First-principles data

| formula | space group | system | functional | remark | nearest-neighbor Cl-Se distance (charge state 0) [angstrom] | nearest-neighbor Cl-Ge distance (charge state -3) [angstrom] |
|---|---|---|---|---|---|---|
| orthorhombic GeAsSe | No. 52 | chlorine interstitial defect (Cl_i) | r2SCAN+rVV10 | this charge state isn't settled | 2.80 | 2.78 |